Calculated properties

monoclinic GeMoO₄ (P2₁, no. 4) / r2SCAN meta-GGA / computed Eg 0.00 eV
triclinic MgSO₃·5H₂O (P1̄, no. 2) / HSE06 hybrid DFT / computed Eg 6.55 eV